{"formula": "Ca1 Na10 Sn12", "sg": "I4̄3m, cubic", "xc": "r2SCAN", "DOS effective mass md* of the conduction band [m0]": 2.4, "effective density of states at the conduction band edge at 300 K [cm^-3]": 9.5e+19, "energy difference between the first and second conduction bands [eV]": 0.26, "effective mass of holes [m0]": 1.0, "valence-band density-of-states effective mass [m0]": 4.7, "hole effective density of states (Nv) at 300 K [cm^-3]": 2.6e+20}
{"formula": "Pd4 Pt1 Ti1", "sg": "C2/m, monoclinic", "xc": "r2SCAN", "worst-axis resistivity scaling figure of merit ρ0 × λ [×10⁻¹⁶ Ω m²]": 12.7}
{"formula": "CaYNi4Sn2", "sg": "P-6m2", "xc": "r2SCAN", "theoretical VBM–CBM gap [eV]": 0.00}
{"formula": "Hf2Ni6Al", "sg": "P-3m1", "xc": "r2SCAN", "cell volume per atom [Å^3/atom]": 13.1}